Computed values

LaNb2O6 [C2/m]
functional: r2SCAN
total magnetic moment per atom: 0.00 Bohr magnetons per atom

Sc<sub>2</sub>Cr<sub>3</sub>Ge<sub>4</sub> [Pnma, no. 62]
functional: r2SCAN
total magnetic moment per atom: 0.00 Bohr magnetons per atom